Within harmonic transition-state theory on rev-vdW-DF2, the surface reaction AlFI2_ads → AlI2_ads + F_ads on CoAl(110), Al/Co termination (remark: this method missed its lab check on barriers; a bond is so stretched that an adsorbate may be little more than its pieces; the barrier may be too low, as DFT didn't follow the whole path) is found to have a 300 °C reverse rate constant per site at unit coverages, log10(k/s⁻¹) of 7.0.

Within r2SCAN meta-GGA, an O atom (bonded to 1 Ga and 2 Zn; 1.76 Å from the defect) at interstitial H (charge -1; as a hydroxyl; nearest metals Zn at 2.4 Å, Zn at 2.5 Å, Zn at 2.6 Å, Ga at 2.6 Å and Zn at 3.0 Å) in amorphous In-Ga-Zn oxide (In:Ga:Zn = 1:3:6) (remark: such values missed their lab check; a learned potential made the glass; metals trap two of the electrons, and in HSE06 such forms are almost never as stable as charge +1; includes a lasting rearrangement of the glass) is found to have a ¹⁷O QCC (C_Q) of 4.77 MHz and a quadrupolar asymmetry parameter ηQ of 0.75.

regular O site near the interface between amorphous InGaZnO4 and amorphous SiO2 on top of it (1.3 Å into the amorphous InGaZnO4 from interface 1, total charge +1, reaction: O-H → H on another O, sought towards the channel's middle) was studied in r2SCAN + harmonic transition-state theory (remark: one path at one site in one model; may include a change elsewhere in the stack; only H's modes are counted; no tunnelling; not checked against measurements), where its hydrogen/deuterium rate ratio of the forward reaction at 125 °C equals 3.3, its hydrogen/deuterium rate ratio of the forward reaction at 400 °C equals 2.2, its H/D KIE for the reverse step at 125 °C equals 3.2 and its H/D KIE for the reverse step at 400 °C equals 2.1.

The band of the bend of CH bonded to two C (mixed with the C-C stretch of CH bonded to two C; the highest in wavenumber of 7 such; one mode per cell) at the reacting site after the step O-H* + SiPh(OMe)3 → O-SiPh(OMe)2* + MeOH on alpha-cristobalite SiO2 (101) surface carrying 4.9 × 10¹⁴ single silanols/cm² (cell area 1.6 nm²) was studied in r2SCAN+rVV10 (remark: not checked against measurements; the product may have lower forms), where its infrared intensity I⊥ (per cell, field perpendicular to the surface plane) equals 7.0 km/mol.